Task: estimate the PBE result for Ba3ZrTi2O9 in P4/mmm.
Answer: ΔHf -3.14 eV atom⁻¹

Task: estimate the r2SCAN+SOC result for PbGe3 in P3m1 (remark: doubtful: it includes the strain energy of another functional's geometry).
Answer: ΔHf 0.20 eV atom⁻¹

Task: estimate the MACE-MPA-0+D3(BJ) (machine-learned potential) result for BaSrHf2O6 in Fm-3m.
Answer: ΔHf -3.61 eV atom⁻¹

Task: estimate the PBEsol result for W3AlC2 in P63/mmc.
Answer: ΔHf 0.08 eV atom⁻¹

Task: estimate the LDA result for lead zirconate (PbZrO3) in Pbam (remark: doubtful: it includes the strain energy of another functional's geometry).
Answer: ΔHf -2.80 eV atom⁻¹

Task: estimate the PBEsol result for SnCuPF in P4/mmm.
Answer: ΔHf -0.68 eV atom⁻¹

Q: What does MS2 give for TiMo2SiC4 in P3m1 (P3m1 order with 30% unlike pairs) (remark: doubtful: it includes the strain energy of another functional's geometry)?
A: The ΔHf is 0.30 eV atom⁻¹.

Q: What does PBEsol+D3(BJ) give for InAl2PAs2 in Imm2 (remark: doubtful: it includes the strain energy of another functional's geometry)?
A: The ΔHf is -0.30 eV atom⁻¹.

Q: What does PBEsol give for TiWO5 in I4mm (remark: doubtful: it includes the strain energy of another functional's geometry)?
A: The ΔHf is -2.41 eV atom⁻¹.

Q: What does LDA give for PbSi2C3 in I-4m2?
A: The ΔHf is 0.43 eV atom⁻¹.

Q: What does LAK give for VTiSi2 in Pmmm (remark: doubtful: it includes the strain energy of another functional's geometry)?
A: The ΔHf is -0.32 eV atom⁻¹.

Q: What does PBE give for RbMg4ScAs4 in P2/m (remark: doubtful: it includes the strain energy of another functional's geometry)?
A: The ΔHf is -0.69 eV atom⁻¹.

Task: estimate the PBEsol result for Bi4N3F3 in C2/m.
Answer: ΔHf -0.60 eV atom⁻¹

Task: estimate the r²SCAN result for PtTa4C4Sn in P3m1.
Answer: ΔHf 0.00 eV atom⁻¹

Task: estimate the SCAN result for Mo3NbSe8 in Pmm2 (remark: doubtful: it includes the strain energy of another functional's geometry).
Answer: ΔHf -0.72 eV atom⁻¹

Q: What does PBEsol give for TiMoN2 in P-6?
A: The ΔHf is -1.13 eV atom⁻¹.

Q: What does PBEsol give for CuAu-type NaBi?
A: The ΔHf is -0.32 eV atom⁻¹.
Measurements on it find a formation enthalpy of -15.6 kcal/mol (298 K).

Q: What does PET-OMAD-S (machine-learned potential) give for InGaBP3 in P3m1?
A: The ΔHf is -0.03 eV atom⁻¹.

Q: What does MACE-MPA-0 (machine-learned potential) give for PtNiTe2 in R3m (remark: doubtful: it includes the strain energy of another functional's geometry)?
A: The ΔHf is -0.23 eV atom⁻¹.

Q: What does rev-vdW-DF2 give for Ag2HfMoF12 in Cmmm?
A: The ΔHf is -2.60 eV atom⁻¹.

Q: What does r²SCAN give for HfTaSi in Ima2?
A: The ΔHf is -0.69 eV atom⁻¹.

Task: estimate the PBE result for CoAgB2 in Amm2.
Answer: ΔHf 0.30 eV atom⁻¹

Task: estimate the PBEsol result for Fe5Co6Pt2Cu in P4mm.
Answer: ΔHf -0.02 eV atom⁻¹

Task: estimate the SevenNet-l3i5 (machine-learned potential) result for BaAlGaO3F2 in P-62c.
Answer: ΔHf -2.90 eV atom⁻¹